Relaxed structures from a DFT study of an adlayer of HfCp on Hf/N-terminated HfN(100)

They can include metastable forms and reference structures, such as a clean host or a free molecule. Learned potentials proposed many of the starting structures, and made any amorphous part.

A slab (C15H15Hf63N60), relaxed in rev-vdW-DF2 with the first 60 atoms held:
153
Lattice="13.205 0 0 -6.2141 11.6514 0 0 0 27.5" pbc="T T F"
N 0.01 0 6
Hf 8.166 0.388 6
N 3.117 0.777 6
Hf 11.273 1.165 6
N 6.224 1.554 6
Hf 1.175 1.942 6
N 9.331 2.33 6
Hf 4.282 2.719 6
N -0.767 3.107 6
Hf 7.389 3.495 6
N 2.34 3.884 6
Hf 10.496 4.272 6
N 5.447 4.661 6
Hf 0.398 5.049 6
N 8.554 5.437 6
Hf 3.505 5.826 6
N -1.544 6.214 6
Hf 6.613 6.603 6
N 1.563 6.991 6
Hf -3.485 7.379 6
N 4.671 7.768 6
Hf -0.378 8.156 6
N 7.778 8.544 6
Hf 2.729 8.933 6
N -2.32 9.321 6
Hf 5.836 9.71 6
N 0.787 10.098 6
Hf -4.262 10.486 6
N 3.894 10.875 6
Hf -1.155 11.263 6
Hf 0.01 0 8.265
N 8.166 0.388 8.265
Hf 3.117 0.777 8.265
N 11.273 1.165 8.265
Hf 6.224 1.554 8.265
N 1.175 1.942 8.265
Hf 9.331 2.33 8.265
N 4.282 2.719 8.265
Hf -0.767 3.107 8.265
N 7.389 3.495 8.265
Hf 2.34 3.884 8.265
N 10.496 4.272 8.265
Hf 5.447 4.661 8.265
N 0.398 5.049 8.265
Hf 8.554 5.437 8.265
N 3.505 5.826 8.265
Hf -1.544 6.214 8.265
N 6.613 6.603 8.265
Hf 1.563 6.991 8.265
N -3.485 7.379 8.265
Hf 4.671 7.768 8.265
N -0.378 8.156 8.265
Hf 7.778 8.544 8.265
N 2.729 8.933 8.265
Hf -2.32 9.321 8.265
N 5.836 9.71 8.265
Hf 0.787 10.098 8.265
N -4.262 10.486 8.265
Hf 3.894 10.875 8.265
N -1.155 11.263 8.265
Hf 8.176 0.382 10.525
Hf 11.282 1.152 10.524
Hf 1.181 1.941 10.539
Hf 4.278 2.737 10.528
Hf 7.386 3.511 10.527
Hf 10.486 4.279 10.534
Hf 0.415 5.046 10.525
Hf -3.502 7.376 10.527
N 4.671 7.766 10.525
Hf -0.373 8.149 10.519
Hf 2.728 8.931 10.513
Hf -4.279 10.478 10.524
Hf -1.156 11.265 10.511
N 3.119 0.775 10.567
N 6.227 1.557 10.568
N 9.334 2.327 10.562
N -0.768 3.106 10.577
N 2.34 3.883 10.589
N 5.448 4.663 10.572
N 8.551 5.44 10.574
Hf 3.502 5.821 10.606
N -1.54 6.212 10.567
Hf 6.615 6.604 10.596
N 1.565 6.99 10.579
N 7.775 8.543 10.58
N -2.326 9.318 10.562
Hf 5.836 9.712 10.605
N 0.783 10.099 10.552
N 3.895 10.872 10.578
N -6.202 11.65 10.607
Hf 3.133 0.765 12.71
Hf 6.228 1.527 12.709
Hf 9.332 2.328 12.7
Hf -0.775 3.112 12.717
Hf -1.54 6.219 12.707
N 2.655 8.976 12.741
Hf -2.295 9.329 12.705
Hf 0.771 10.103 12.697
Hf 0.029 0.017 12.812
N 11.273 1.184 12.827
N 4.294 2.679 12.828
N 7.401 3.454 12.824
Hf 2.34 3.871 12.818
N 10.513 4.263 12.849
Hf 5.47 4.58 12.829
N 0.378 5.04 12.82
Hf 8.593 5.419 12.8
N 3.496 5.837 12.787
N 6.623 6.597 12.764
Hf 1.507 7.024 12.799
N -3.45 7.395 12.824
Hf 4.588 7.799 12.768
N 5.829 9.713 12.789
N -4.216 10.503 12.806
Hf 3.854 10.897 12.8
N 8.152 0.395 12.853
N 1.174 1.932 12.863
N -0.386 8.165 12.873
Hf 7.843 8.585 12.855
N -1.161 11.266 12.852
Hf 3.596 5.953 14.946
Hf 6.597 6.585 14.931
H 9.508 4.947 14.979
Hf 5.68 9.489 14.955
H 2.017 3.035 15.127
H 3.068 11.535 15.13
C 8.701 5.404 15.572
C 2.347 3.925 15.682
H 0.52 5.23 15.675
C 3.846 11.03 15.719
H 11.677 0.931 15.852
H 7.352 3.65 15.972
H -3.708 7.468 15.97
C 1.509 5.017 16.073
C 7.645 4.67 16.206
C 8.786 6.683 16.211
C 5.061 11.627 16.18
H 2.819 9.127 16.323
H 4.363 3.278 16.448
C 3.664 9.804 16.433
C 3.545 3.993 16.473
C 2.192 5.76 17.064
C 5.638 10.754 17.138
C 7.075 5.503 17.196
C 7.775 6.746 17.196
C 3.435 5.118 17.329
C 4.769 9.636 17.307
H 1.821 6.66 17.55
H 6.575 10.922 17.666
H 7.575 7.594 17.846
H 6.262 5.229 17.861
H 4.923 8.799 17.984
H 4.163 5.439 18.069

A slab (C15H15Hf63N60), relaxed in rev-vdW-DF2 with the first 60 atoms held:
153
Lattice="13.205 0 0 -6.2141 11.6514 0 0 0 27.5" pbc="T T F"
N 0.01 0 6
Hf 8.166 0.388 6
N 3.117 0.777 6
Hf 11.273 1.165 6
N 6.224 1.554 6
Hf 1.175 1.942 6
N 9.331 2.33 6
Hf 4.282 2.719 6
N -0.767 3.107 6
Hf 7.389 3.495 6
N 2.34 3.884 6
Hf 10.496 4.272 6
N 5.447 4.661 6
Hf 0.398 5.049 6
N 8.554 5.437 6
Hf 3.505 5.826 6
N -1.544 6.214 6
Hf 6.613 6.603 6
N 1.563 6.991 6
Hf -3.485 7.379 6
N 4.671 7.768 6
Hf -0.378 8.156 6
N 7.778 8.544 6
Hf 2.729 8.933 6
N -2.32 9.321 6
Hf 5.836 9.71 6
N 0.787 10.098 6
Hf -4.262 10.486 6
N 3.894 10.875 6
Hf -1.155 11.263 6
Hf 0.01 0 8.265
N 8.166 0.388 8.265
Hf 3.117 0.777 8.265
N 11.273 1.165 8.265
Hf 6.224 1.554 8.265
N 1.175 1.942 8.265
Hf 9.331 2.33 8.265
N 4.282 2.719 8.265
Hf -0.767 3.107 8.265
N 7.389 3.495 8.265
Hf 2.34 3.884 8.265
N 10.496 4.272 8.265
Hf 5.447 4.661 8.265
N 0.398 5.049 8.265
Hf 8.554 5.437 8.265
N 3.505 5.826 8.265
Hf -1.544 6.214 8.265
N 6.613 6.603 8.265
Hf 1.563 6.991 8.265
N -3.485 7.379 8.265
Hf 4.671 7.768 8.265
N -0.378 8.156 8.265
Hf 7.778 8.544 8.265
N 2.729 8.933 8.265
Hf -2.32 9.321 8.265
N 5.836 9.71 8.265
Hf 0.787 10.098 8.265
N -4.262 10.486 8.265
Hf 3.894 10.875 8.265
N -1.155 11.263 8.265
Hf 8.175 0.385 10.519
Hf 11.283 1.148 10.523
Hf 1.182 1.937 10.544
Hf 4.28 2.737 10.531
Hf 7.388 3.509 10.527
Hf 10.485 4.279 10.531
Hf 0.417 5.048 10.523
Hf -3.498 7.374 10.526
N 4.671 7.767 10.529
Hf -0.372 8.15 10.519
Hf 2.726 8.935 10.504
Hf -4.281 10.479 10.532
Hf -1.155 11.263 10.512
N 0.012 0.001 10.588
N 3.121 0.773 10.568
N 6.224 1.559 10.563
N 9.337 2.326 10.566
N -0.767 3.107 10.576
N 2.34 3.881 10.591
N 5.448 4.665 10.572
N 8.551 5.439 10.571
Hf 3.503 5.824 10.609
N -1.537 6.211 10.563
Hf 6.614 6.601 10.598
N 1.567 6.991 10.58
N 7.774 8.54 10.572
N -2.326 9.319 10.564
Hf 5.837 9.712 10.612
N 0.784 10.1 10.553
N 3.896 10.872 10.583
Hf 3.136 0.765 12.708
Hf 6.232 1.523 12.707
Hf 9.33 2.325 12.706
Hf -0.776 3.113 12.71
Hf -1.538 6.22 12.704
N 2.657 8.976 12.728
Hf -2.291 9.327 12.708
Hf 0.773 10.106 12.704
Hf 0.019 0.003 12.819
N 11.273 1.184 12.821
N 1.177 1.942 12.838
N 4.293 2.679 12.831
N 7.401 3.454 12.822
Hf 2.342 3.873 12.818
N 10.514 4.261 12.844
Hf 5.472 4.577 12.827
N 0.382 5.04 12.818
Hf 8.593 5.418 12.798
N 3.498 5.841 12.795
N 6.615 6.596 12.765
Hf 1.509 7.029 12.797
N -3.442 7.389 12.828
Hf 4.586 7.82 12.777
Hf 7.864 8.556 12.83
N 5.822 9.706 12.8
N -4.224 10.494 12.831
Hf 3.836 10.904 12.8
N 8.156 0.389 12.872
N -0.384 8.165 12.873
N -1.16 11.266 12.853
Hf 6.597 6.588 14.935
H 0.513 0.763 15.04
H 9.588 5.08 14.955
Hf 3.607 5.966 14.955
Hf 5.788 9.548 14.957
H 2.01 3.047 15.094
C 8.728 5.424 15.55
C 2.346 3.937 15.649
H 0.524 5.251 15.649
C 6.952 11.645 15.605
H 7.462 3.574 15.706
H 11.111 0.889 15.773
C 11.832 0.148 16.108
C 7.694 4.575 16.061
C 1.51 5.028 16.05
H -3.806 7.471 16.195
H -4.596 10.262 16.244
C 8.712 6.638 16.315
H 4.349 3.262 16.426
C -5.627 10.59 16.353
C 3.537 3.984 16.454
C 7.032 5.271 17.094
C 2.187 5.748 17.062
C 5.423 10.837 17.125
C 3.424 5.094 17.327
C 7.666 6.538 17.26
C 6.634 10.103 17.288
H 1.824 6.649 17.551
H 6.203 4.89 17.683
H 4.503 10.681 17.685
H 7.4 7.283 18.003
H 6.8 9.311 18.011
H 4.151 5.408 18.071

A slab (C15H15Hf63N60), relaxed in rev-vdW-DF2 with the first 60 atoms held:
153
Lattice="13.205 0 0 -6.2141 11.6514 0 0 0 27.5" pbc="T T F"
N 0.01 0 6
Hf 8.166 0.388 6
N 3.117 0.777 6
Hf 11.273 1.165 6
N 6.224 1.554 6
Hf 1.175 1.942 6
N 9.331 2.33 6
Hf 4.282 2.719 6
N -0.767 3.107 6
Hf 7.389 3.495 6
N 2.34 3.884 6
Hf 10.496 4.272 6
N 5.447 4.661 6
Hf 0.398 5.049 6
N 8.554 5.437 6
Hf 3.505 5.826 6
N -1.544 6.214 6
Hf 6.613 6.603 6
N 1.563 6.991 6
Hf -3.485 7.379 6
N 4.671 7.768 6
Hf -0.378 8.156 6
N 7.778 8.544 6
Hf 2.729 8.933 6
N -2.32 9.321 6
Hf 5.836 9.71 6
N 0.787 10.098 6
Hf -4.262 10.486 6
N 3.894 10.875 6
Hf -1.155 11.263 6
Hf 0.01 0 8.265
N 8.166 0.388 8.265
Hf 3.117 0.777 8.265
N 11.273 1.165 8.265
Hf 6.224 1.554 8.265
N 1.175 1.942 8.265
Hf 9.331 2.33 8.265
N 4.282 2.719 8.265
Hf -0.767 3.107 8.265
N 7.389 3.495 8.265
Hf 2.34 3.884 8.265
N 10.496 4.272 8.265
Hf 5.447 4.661 8.265
N 0.398 5.049 8.265
Hf 8.554 5.437 8.265
N 3.505 5.826 8.265
Hf -1.544 6.214 8.265
N 6.613 6.603 8.265
Hf 1.563 6.991 8.265
N -3.485 7.379 8.265
Hf 4.671 7.768 8.265
N -0.378 8.156 8.265
Hf 7.778 8.544 8.265
N 2.729 8.933 8.265
Hf -2.32 9.321 8.265
N 5.836 9.71 8.265
Hf 0.787 10.098 8.265
N -4.262 10.486 8.265
Hf 3.894 10.875 8.265
N -1.155 11.263 8.265
Hf 8.175 0.385 10.519
Hf 11.283 1.148 10.523
Hf 1.182 1.937 10.544
Hf 4.279 2.737 10.531
Hf 7.388 3.509 10.527
Hf 10.485 4.279 10.531
Hf 0.417 5.048 10.522
Hf -3.498 7.374 10.526
N 4.671 7.767 10.529
Hf -0.372 8.15 10.519
Hf 2.727 8.935 10.504
Hf -4.281 10.48 10.532
Hf -1.155 11.263 10.512
N 0.012 0.001 10.588
N 3.121 0.773 10.568
N 6.224 1.559 10.563
N 9.337 2.326 10.567
N -0.767 3.107 10.576
N 2.34 3.881 10.59
N 5.448 4.665 10.572
N 8.551 5.439 10.572
Hf 3.503 5.824 10.609
N -1.537 6.211 10.563
Hf 6.614 6.601 10.598
N 1.567 6.991 10.58
N 7.774 8.54 10.572
N -2.326 9.319 10.564
Hf 5.837 9.712 10.612
N 0.784 10.1 10.553
N 3.896 10.872 10.583
Hf 3.136 0.765 12.708
Hf 6.231 1.523 12.707
Hf 9.33 2.326 12.707
Hf -0.777 3.114 12.71
Hf -1.538 6.22 12.703
N 2.657 8.977 12.728
Hf -2.291 9.328 12.708
Hf 0.773 10.106 12.704
Hf 0.018 0.004 12.819
N 11.272 1.184 12.822
N 1.177 1.942 12.838
N 4.292 2.679 12.832
N 7.402 3.454 12.821
Hf 2.341 3.873 12.818
N 10.514 4.261 12.846
Hf 5.472 4.577 12.827
N 0.382 5.041 12.818
Hf 8.594 5.42 12.799
N 3.498 5.841 12.795
N 6.615 6.596 12.765
Hf 1.509 7.029 12.797
N -3.442 7.389 12.827
Hf 4.586 7.82 12.777
Hf 7.864 8.555 12.829
N 5.823 9.705 12.8
N -4.224 10.494 12.831
Hf 3.835 10.904 12.801
N 8.156 0.389 12.872
N -0.384 8.165 12.872
N -1.161 11.266 12.853
Hf 6.596 6.583 14.935
H 0.469 0.794 15.031
H 9.617 5.147 14.968
Hf 3.605 5.966 14.955
Hf 5.793 9.547 14.957
H 1.986 3.059 15.092
C 13.152 0.005 15.598
C 2.333 3.945 15.647
C 8.742 5.453 15.561
H 7.52 3.57 15.654
H 0.521 5.273 15.658
H 11.084 0.858 15.825
C 7.722 4.568 16.035
C 11.827 0.128 16.135
C 1.506 5.042 16.055
H -4.569 10.301 16.183
H -3.855 7.502 16.262
C -5.602 10.608 16.321
H 4.332 3.251 16.415
C 3.526 3.979 16.449
C 8.682 6.649 16.35
C 7.022 5.225 17.07
C 2.193 5.752 17.067
C 5.463 10.804 17.148
C 3.425 5.088 17.326
C 7.623 6.502 17.276
C 6.691 10.092 17.272
H 6.194 4.81 17.634
H 1.839 6.655 17.56
H 4.561 10.625 17.728
H 7.324 7.223 18.03
H 6.891 9.296 17.982
H 4.158 5.394 18.067

A slab (C15H15Hf63N60), relaxed in rev-vdW-DF2 with the first 60 atoms held:
153
Lattice="13.205 0 0 -6.2141 11.6514 0 0 0 27.5" pbc="T T F"
N 0.01 0 6
Hf 8.166 0.388 6
N 3.117 0.777 6
Hf 11.273 1.165 6
N 6.224 1.554 6
Hf 1.175 1.942 6
N 9.331 2.33 6
Hf 4.282 2.719 6
N -0.767 3.107 6
Hf 7.389 3.495 6
N 2.34 3.884 6
Hf 10.496 4.272 6
N 5.447 4.661 6
Hf 0.398 5.049 6
N 8.554 5.437 6
Hf 3.505 5.826 6
N -1.544 6.214 6
Hf 6.613 6.603 6
N 1.563 6.991 6
Hf -3.485 7.379 6
N 4.671 7.768 6
Hf -0.378 8.156 6
N 7.778 8.544 6
Hf 2.729 8.933 6
N -2.32 9.321 6
Hf 5.836 9.71 6
N 0.787 10.098 6
Hf -4.262 10.486 6
N 3.894 10.875 6
Hf -1.155 11.263 6
Hf 0.01 0 8.265
N 8.166 0.388 8.265
Hf 3.117 0.777 8.265
N 11.273 1.165 8.265
Hf 6.224 1.554 8.265
N 1.175 1.942 8.265
Hf 9.331 2.33 8.265
N 4.282 2.719 8.265
Hf -0.767 3.107 8.265
N 7.389 3.495 8.265
Hf 2.34 3.884 8.265
N 10.496 4.272 8.265
Hf 5.447 4.661 8.265
N 0.398 5.049 8.265
Hf 8.554 5.437 8.265
N 3.505 5.826 8.265
Hf -1.544 6.214 8.265
N 6.613 6.603 8.265
Hf 1.563 6.991 8.265
N -3.485 7.379 8.265
Hf 4.671 7.768 8.265
N -0.378 8.156 8.265
Hf 7.778 8.544 8.265
N 2.729 8.933 8.265
Hf -2.32 9.321 8.265
N 5.836 9.71 8.265
Hf 0.787 10.098 8.265
N -4.262 10.486 8.265
Hf 3.894 10.875 8.265
N -1.155 11.263 8.265
Hf 8.168 0.368 10.521
Hf 11.269 1.161 10.521
Hf 1.186 1.961 10.528
Hf 4.279 2.734 10.53
Hf 7.384 3.509 10.531
Hf 10.478 4.273 10.53
Hf 0.413 5.054 10.531
Hf -3.504 7.372 10.521
N 4.67 7.768 10.53
Hf -0.364 8.158 10.531
Hf 5.838 9.713 10.502
Hf -4.263 10.481 10.521
Hf -1.145 11.247 10.53
N 0.018 0.012 10.558
N 3.124 0.774 10.565
N 6.226 1.552 10.569
N 9.322 2.321 10.565
N -0.773 3.112 10.566
N 2.345 3.893 10.569
N 5.448 4.666 10.573
N 8.55 5.437 10.585
Hf 3.504 5.823 10.596
N -1.546 6.214 10.569
Hf 6.614 6.601 10.612
N 1.568 6.994 10.573
N 7.773 8.542 10.581
Hf 2.726 8.934 10.612
N -2.324 9.309 10.566
N 0.789 10.094 10.584
N 3.894 10.87 10.581
Hf 0.02 0.017 12.708
Hf 3.124 0.763 12.706
Hf 6.229 1.528 12.706
Hf 9.329 2.331 12.707
Hf -0.781 3.107 12.707
Hf -1.57 6.206 12.706
Hf -2.318 9.319 12.708
N 5.88 9.783 12.735
N 8.166 0.402 12.82
N 1.172 1.936 12.83
N 4.291 2.677 12.831
N 7.397 3.451 12.834
Hf 2.322 3.85 12.802
Hf 5.467 4.58 12.829
N 0.357 5.037 12.831
Hf 8.553 5.422 12.815
N 3.503 5.823 12.766
N 6.611 6.623 12.796
Hf 1.481 6.97 12.829
N -3.474 7.385 12.821
Hf 4.721 7.854 12.775
N -0.422 8.142 12.835
Hf 7.809 8.605 12.795
N 2.746 8.942 12.796
Hf 0.774 10.092 12.815
Hf 3.934 10.931 12.795
N 11.284 1.176 12.868
N 10.496 4.262 12.851
N -4.257 10.501 12.868
N -1.164 11.258 12.85
H 1.857 2.922 14.939
Hf 3.511 5.841 14.936
Hf 6.457 6.668 14.956
Hf 2.858 8.829 14.955
H 9.23 4.825 15.076
H -0.028 10.501 15.059
C 2.299 3.737 15.533
C 8.518 5.455 15.633
H -3.69 7.468 15.634
C 0.847 10.127 15.616
H 8.426 0.26 15.66
H 0.533 5.082 15.888
H 4.347 2.932 15.993
C 8.752 6.808 16.04
C 1.952 10.931 16.05
C 3.561 3.652 16.209
C 1.545 4.786 16.154
H 7.066 3.92 16.416
C 7.448 4.937 16.443
H 0.099 8.139 16.365
C 0.842 8.931 16.415
C 7.823 7.125 17.059
C 2.628 10.227 17.074
C 3.588 4.654 17.203
C 2.346 5.355 17.167
C 7.037 5.968 17.324
C 1.934 9.007 17.314
H 7.728 8.089 17.553
H 3.527 10.561 17.587
H 2.054 6.167 17.825
H 4.404 4.843 17.895
H 6.255 5.899 18.075
H 2.206 8.267 18.06

A slab (C20H20Hf64N60), relaxed in rev-vdW-DF2 with the first 60 atoms held:
164
Lattice="13.205 0 0 -6.2141 11.6514 0 0 0 27.5" pbc="T T F"
N 0.01 0 6
Hf 8.166 0.388 6
N 3.117 0.777 6
Hf 11.273 1.165 6
N 6.224 1.554 6
Hf 1.175 1.942 6
N 9.331 2.33 6
Hf 4.282 2.719 6
N -0.767 3.107 6
Hf 7.389 3.495 6
N 2.34 3.884 6
Hf 10.496 4.272 6
N 5.447 4.661 6
Hf 0.398 5.049 6
N 8.554 5.437 6
Hf 3.505 5.826 6
N -1.544 6.214 6
Hf 6.613 6.603 6
N 1.563 6.991 6
Hf -3.485 7.379 6
N 4.671 7.768 6
Hf -0.378 8.156 6
N 7.778 8.544 6
Hf 2.729 8.933 6
N -2.32 9.321 6
Hf 5.836 9.71 6
N 0.787 10.098 6
Hf -4.262 10.486 6
N 3.894 10.875 6
Hf -1.155 11.263 6
Hf 0.01 0 8.265
N 8.166 0.388 8.265
Hf 3.117 0.777 8.265
N 11.273 1.165 8.265
Hf 6.224 1.554 8.265
N 1.175 1.942 8.265
Hf 9.331 2.33 8.265
N 4.282 2.719 8.265
Hf -0.767 3.107 8.265
N 7.389 3.495 8.265
Hf 2.34 3.884 8.265
N 10.496 4.272 8.265
Hf 5.447 4.661 8.265
N 0.398 5.049 8.265
Hf 8.554 5.437 8.265
N 3.505 5.826 8.265
Hf -1.544 6.214 8.265
N 6.613 6.603 8.265
Hf 1.563 6.991 8.265
N -3.485 7.379 8.265
Hf 4.671 7.768 8.265
N -0.378 8.156 8.265
Hf 7.778 8.544 8.265
N 2.729 8.933 8.265
Hf -2.32 9.321 8.265
N 5.836 9.71 8.265
Hf 0.787 10.098 8.265
N -4.262 10.486 8.265
Hf 3.894 10.875 8.265
N -1.155 11.263 8.265
Hf 8.171 0.371 10.522
Hf 11.279 1.147 10.526
Hf 1.175 1.942 10.537
Hf 4.277 2.737 10.526
Hf 7.384 3.513 10.522
Hf 10.483 4.28 10.523
Hf 0.416 5.052 10.524
Hf -3.503 7.377 10.523
N 4.671 7.768 10.517
Hf -0.36 8.158 10.523
Hf -4.28 10.483 10.524
Hf -1.142 11.255 10.523
N 0.012 0.004 10.578
N 3.125 0.773 10.565
N 6.224 1.56 10.561
N 9.331 2.324 10.561
N -0.775 3.111 10.565
N 2.338 3.879 10.578
N 5.449 4.664 10.575
N 8.553 5.44 10.57
Hf 3.502 5.817 10.591
N -1.539 6.218 10.564
Hf 6.619 6.601 10.592
N 1.566 6.991 10.576
N 7.776 8.544 10.576
Hf 2.722 8.934 10.592
N -2.325 9.318 10.564
Hf 5.839 9.718 10.591
N 0.788 10.095 10.57
N 3.892 10.871 10.575
Hf 3.139 0.767 12.701
Hf 6.23 1.54 12.698
Hf 9.325 2.344 12.698
Hf -0.789 3.117 12.701
Hf -1.561 6.208 12.7
Hf -2.303 9.327 12.7
Hf 0.031 0.025 12.801
N 8.16 0.42 12.83
N 11.266 1.195 12.82
N 1.175 1.942 12.831
N 4.289 2.689 12.819
N 7.395 3.464 12.83
Hf 2.319 3.859 12.801
N 10.502 4.269 12.846
Hf 5.471 4.591 12.823
N 0.364 5.039 12.828
Hf 8.577 5.419 12.791
N 3.505 5.807 12.781
N 6.629 6.604 12.78
Hf 1.495 6.965 12.823
N -3.456 7.39 12.821
Hf 4.671 7.767 12.752
N -0.408 8.145 12.821
Hf 7.846 8.57 12.823
N 2.712 8.932 12.78
N 5.836 9.728 12.781
Hf 0.764 10.116 12.791
N -4.228 10.496 12.828
Hf 3.87 10.944 12.823
N -1.16 11.267 12.846
H 0.847 0.651 15.001
H 1.501 3.235 15.002
H 9.279 4.693 14.986
Hf 3.579 5.874 14.97
Hf 6.565 6.676 14.968
Hf 2.777 8.859 14.968
Hf 5.762 9.661 14.97
H 0.063 10.844 14.985
C 0.174 0.01 15.589
H 11.445 1.153 15.586
H 4.107 2.729 15.585
C 2.175 3.875 15.59
C 8.599 5.324 15.576
H -3.537 7.299 15.632
H -0.327 8.237 15.631
C 0.743 10.211 15.576
C 12.054 0.353 16.002
C 3.499 3.53 16.002
C 8.889 6.65 16.027
C 0.453 8.885 16.027
H 8.468 0.058 16.299
H 7.089 3.825 16.299
C 7.523 4.819 16.379
C 1.731 4.96 16.416
H 0.75 5.427 16.372
H -4.613 10.111 16.369
C -5.594 10.577 16.415
C 1.819 10.716 16.378
C 3.875 4.407 17.044
C 5.467 11.127 17.045
C 7.989 6.964 17.071
C 1.352 8.571 17.07
C 2.778 5.277 17.312
C 7.157 5.829 17.298
C 2.186 9.706 17.297
C 6.566 10.259 17.312
H 4.821 4.386 17.575
H 1.375 7.64 17.627
H 7.967 7.895 17.628
H 4.522 11.147 17.577
H 6.378 5.765 18.053
H 2.763 6.048 18.078
H 6.582 9.488 18.078
H 2.964 9.77 18.052

A slab (C20H20Hf64N60), relaxed in rev-vdW-DF2 with the first 60 atoms held:
164
Lattice="13.205 0 0 -6.2141 11.6514 0 0 0 27.5" pbc="T T F"
N 0.01 0 6
Hf 8.166 0.388 6
N 3.117 0.777 6
Hf 11.273 1.165 6
N 6.224 1.554 6
Hf 1.175 1.942 6
N 9.331 2.33 6
Hf 4.282 2.719 6
N -0.767 3.107 6
Hf 7.389 3.495 6
N 2.34 3.884 6
Hf 10.496 4.272 6
N 5.447 4.661 6
Hf 0.398 5.049 6
N 8.554 5.437 6
Hf 3.505 5.826 6
N -1.544 6.214 6
Hf 6.613 6.603 6
N 1.563 6.991 6
Hf -3.485 7.379 6
N 4.671 7.768 6
Hf -0.378 8.156 6
N 7.778 8.544 6
Hf 2.729 8.933 6
N -2.32 9.321 6
Hf 5.836 9.71 6
N 0.787 10.098 6
Hf -4.262 10.486 6
N 3.894 10.875 6
Hf -1.155 11.263 6
Hf 0.01 0 8.265
N 8.166 0.388 8.265
Hf 3.117 0.777 8.265
N 11.273 1.165 8.265
Hf 6.224 1.554 8.265
N 1.175 1.942 8.265
Hf 9.331 2.33 8.265
N 4.282 2.719 8.265
Hf -0.767 3.107 8.265
N 7.389 3.495 8.265
Hf 2.34 3.884 8.265
N 10.496 4.272 8.265
Hf 5.447 4.661 8.265
N 0.398 5.049 8.265
Hf 8.554 5.437 8.265
N 3.505 5.826 8.265
Hf -1.544 6.214 8.265
N 6.613 6.603 8.265
Hf 1.563 6.991 8.265
N -3.485 7.379 8.265
Hf 4.671 7.768 8.265
N -0.378 8.156 8.265
Hf 7.778 8.544 8.265
N 2.729 8.933 8.265
Hf -2.32 9.321 8.265
N 5.836 9.71 8.265
Hf 0.787 10.098 8.265
N -4.262 10.486 8.265
Hf 3.894 10.875 8.265
N -1.155 11.263 8.265
Hf 8.173 0.371 10.523
Hf 11.279 1.148 10.525
Hf 1.175 1.942 10.538
Hf 4.276 2.736 10.525
Hf 7.383 3.513 10.523
Hf 10.483 4.28 10.522
Hf 0.417 5.052 10.526
Hf -3.503 7.376 10.521
N 4.671 7.768 10.517
Hf -0.361 8.16 10.521
Hf -4.281 10.483 10.526
Hf -1.142 11.255 10.522
N 0.013 0.004 10.576
N 3.124 0.772 10.565
N 6.225 1.559 10.564
N 9.33 2.325 10.564
N -0.773 3.112 10.565
N 2.338 3.88 10.577
N 5.447 4.662 10.576
N 8.552 5.437 10.571
Hf 3.499 5.819 10.591
N -1.538 6.217 10.561
Hf 6.617 6.597 10.591
N 1.566 6.994 10.575
N 7.775 8.542 10.575
Hf 2.724 8.938 10.591
N -2.326 9.318 10.561
Hf 5.842 9.716 10.591
N 0.789 10.098 10.571
N 3.895 10.873 10.576
Hf 3.137 0.762 12.701
Hf 6.227 1.535 12.701
Hf 9.329 2.349 12.701
Hf -0.786 3.122 12.702
Hf -1.558 6.213 12.697
Hf -2.306 9.322 12.697
Hf 0.024 0.03 12.8
N 8.161 0.421 12.818
N 11.267 1.199 12.831
N 1.175 1.942 12.83
N 4.289 2.684 12.831
N 7.394 3.463 12.818
Hf 2.327 3.854 12.801
N 10.501 4.27 12.848
Hf 5.459 4.588 12.824
N 0.37 5.042 12.823
Hf 8.582 5.428 12.79
N 3.49 5.817 12.783
N 6.619 6.587 12.778
Hf 1.492 6.981 12.823
N -3.454 7.39 12.827
Hf 4.671 7.768 12.751
N -0.41 8.146 12.827
Hf 7.85 8.554 12.823
N 2.722 8.948 12.778
N 5.851 9.718 12.783
Hf 0.759 10.107 12.79
N -4.234 10.493 12.823
Hf 3.882 10.948 12.824
N -1.16 11.265 12.848
H 0.307 0.985 14.989
H 2.054 2.896 14.991
H 9.611 5.28 15.004
Hf 3.52 5.922 14.971
Hf 6.532 6.605 14.966
Hf 2.809 8.931 14.966
Hf 5.821 9.614 14.971
H -0.27 10.257 15.002
C -0.003 0.108 15.577
H 7.994 0.295 15.566
H 7.561 3.589 15.566
C 2.359 3.774 15.579
H 0.487 5.013 15.646
C 8.716 5.516 15.595
C 0.625 10.02 15.594
H -4.35 10.514 15.65
C 7.713 4.579 15.993
C 1.482 4.808 16.036
C -5.345 10.723 16.037
C 1.627 10.957 15.993
H 11.166 0.739 16.287
H 4.395 3.152 16.295
C 12.011 0.058 16.373
C 3.548 3.829 16.377
C 8.58 6.676 16.427
H -3.989 7.557 16.392
H 0.124 7.979 16.389
C 0.76 8.86 16.426
C 6.957 5.162 17.035
C 2.383 10.373 17.035
C 2.134 5.505 17.077
C 7.204 10.031 17.079
C 3.403 4.892 17.298
C 7.503 6.448 17.316
C 1.836 9.087 17.315
C 5.937 10.649 17.296
H 6.133 4.687 17.556
H 1.722 6.337 17.637
H 7.612 9.199 17.642
H 3.207 10.848 17.557
H 5.214 10.346 18.048
H 4.123 5.199 18.051
H 7.142 7.128 18.083
H 2.196 8.407 18.082
